Computed values

La4Sc3AlO12 in P21/c
functional: HSE06
computed Eg^SOC: 5.89 eV

Re2OsIr in P-6m2
functional: r2SCAN
formation energy: -0.2 eV/atom

ZnAl2GeSb4 in I-4
functional: r²SCAN+rVV10
K0: 56 GPa

Ti2Ta2O9 in C2/m
functional: r2SCAN
D_calc: 6.13 g/cm^3
atomisation energy per atom: 7.08 eV/atom

Ag6NiGe2O6 in P-31m
functional: r2SCAN
minimum ħω_p over polarizations: 0.72 eV
ratio of the second-largest to the largest principal plasma energy: 1
solar absorptance αs (flat surface): 47 %
visible light transmission (VLT) at 10 nm film thickness: 90 %
plasmonic quality factor −ε1/ε2 at 633 nm: 0.00
reflectance R at λ = 633 nm: 59 %

ZnSi4C3N2 in Cmc2_1
functional: r2SCAN
computed band gap Eg: 3.1 eV

TiW7 in Im-3m
functional: r2SCAN
D_calc: 17.51 g/cm^3
E_hull (compound itself excluded from the hull): 7 meV/atom
atomisation energy per atom: 7.62 eV/atom
N(EF): 0.31 per eV per atom

RhSbSe in P2_13, wavelength: 980, thickness: 1000, diameter: 20, bias: 1, gap: HSE06, bands: hse06, shift: -0.5
functional: HSE06, with r²SCAN's spin-orbit correction and a shift set by hand
remark: with an input set by hand
computed absorber energy bandgap (Eg) in the photodiode: 0.66 eV

Os4GaGe3 in R3
functional: r²SCAN+rVV10
K0: 222 GPa

W2Re4Ir in Cmcm
functional: r2SCAN
mean atomic volume: 15 Å3/atom

Zn2NF in Pna2_1
functional: r2SCAN
D_calc: 4.20 g/cm^3
atomisation energy per atom: 3.16 eV/atom

ScAlO3 in P6_3mc
functional: HSE06
computed direct band gap: 6.15 eV

FeSeS(1 0 0) slab in Pbca, NSP calculation
functional: r²SCAN+rVV10
ionization potential (IP): 4.9 eV

Na2AuP in Cmcm, temperature: 600, bands: hse06, carriers: electrons, doping: 19
functional: phonons at Γ and the response to a field (r²SCAN)
AMSET input static dielectric constant ε0: 21.8
ħω_po: 23 meV

HfGeO4 in I4_1/a, temperature: 300
functional: r2SCAN
max. principal κL (300 K, BTE, r2SCAN): 13.76 W/(m K)
direction-averaged phonon thermal conductivity of the isotopically pure crystal at 300 K from the Boltzmann transport equation with r2SCAN: 12.51 W/(m K)
Γ_4ph/Γ_total of heat-carrying phonons at 300 K (r2SCAN, BTE): 2.1 %
thermal-conductivity-weighted median phonon mean free path at 300 K from r2SCAN BTE calculations: 57.5 nm
κL along a at 300 K (BTE, r2SCAN): 13.76 W/(m K)
κph(300 K) parallel to b from the Peierls–Boltzmann equation at the r²SCAN level: 13.76 W/(m K)

CuBe3AlO5 in R3m
functional: r²SCAN+U, quasi-harmonic to first order
coefficient of linear thermal expansion (CLTE) in the c direction at 300 K from r2SCAN with a Hubbard U correction: 4.2 ppm/°C